Co1 O2 Tl1 [Cmc2_1], (130) slab by r²SCAN -> specific surface energy 0.40 J/m²
jarandolite CaB3O4(OH)3, (111) slab by r²SCAN -> specific surface energy 0.56 J/m²
Lu1 Ru2 Sn1 [Fm-3m], (100) slab by r²SCAN -> specific surface energy 1.95 J/m²
L10 MnGa [P4/mmm], (201) slab by r²SCAN -> specific surface energy 1.37 J/m²
Mg9Nb7O24 [R3], (01-12) surface by r²SCAN -> specific surface energy 1.25 J/m²
ordered Cs0.25K0.5Na0.25Ge0.5Si0.5 [Pnma], (013) slab by r²SCAN -> specific surface energy 0.31 J/m²
CuAuGa2Al2 [P4mm], (100) surface by r²SCAN -> specific surface energy 1.20 J/m²
Ge1 S1 Se2 [Cc], (010) slab by r²SCAN (remark: perhaps lowered by a distortion) -> specific surface energy 0.46 J/m²
SrLa5Ni2N6 [P4/nmm], (110) surface by r²SCAN -> specific surface energy 0.75 J/m²
Au1 Pd1 V1 [Imm2], (110) slab by r²SCAN -> specific surface energy 1.38 J/m²
Al1 Sb1, (100) slab by r²SCAN+rVV10 -> specific surface energy 0.99 J/m²
B2 Mn1 Mo2 [P4/mbm], (111) slab by r²SCAN+rVV10 -> specific surface energy 3.74 J/m²
CaYMnZrO6 [Cc], (001) surface by r²SCAN -> specific surface energy 1.18 J/m²
ordered Mg0.5Zn0.5Mn [F-43m], (111) slab by r²SCAN -> specific surface energy 1.41 J/m²
In2TeS2 [I41md], (103) surface by r²SCAN+rVV10 -> specific surface energy 0.61 J/m²
Br1 Cl1 Gd1 [P6_3mc], (10-10) slab by r²SCAN+rVV10 -> specific surface energy 0.61 J/m²
HfPd6Ga [P4/mmm], (201) surface by r²SCAN -> specific surface energy 1.63 J/m²
Ca1 Pb2 Sn1 Te4 [P4/mmm], (201) slab by r²SCAN+rVV10 -> specific surface energy 0.47 J/m²
Ba1 Li2 Sn1 [Pmmn], (011) slab by r²SCAN -> specific surface energy 0.48 J/m²
O5 Rh1 Sr2 [P2_1/c], (010) slab by r²SCAN -> specific surface energy 0.93 J/m²
HfCo3 [R-3m], (10-17) surface by r²SCAN -> specific surface energy 2.52 J/m²
Ga2 Mn3 Ni7 Y6 [C2/m], (110) slab by r²SCAN -> specific surface energy 1.42 J/m²
Br2 S1 Zr2 [R-3m], (0001) slab by r²SCAN+D4 -> specific surface energy 0.10 J/m²
MgBe2H6 [C2/c], (31-1) surface by r²SCAN -> specific surface energy 0.37 J/m²